Calculated properties

Formula  System  Method  d(N–C) at the transition state for the bond being cleaved [angstrom]  Absolute value of the transition-state imaginary frequency, frozen slab [cm^-1]  net charge on the adsorbate at the saddle point (Bader partitioning) [e]  ZPE(TS) − ZPE(reactant state) [eV]
the reaction CNC(CH2)NC* → CH2CNC* + CN* on Ru(0001) precovered with 3.9 CN per nm²  1.02 nm² cell  rev-vdW-DF2  2.05  324  -1.20  -0.10